Crystal, Space group, Theory, Remark, Formation energy [eV per atom]
Nb5WMo4, P4/mmm, DFT-HSE06, doubtful: it includes the strain energy of another functional's geometry, -0.11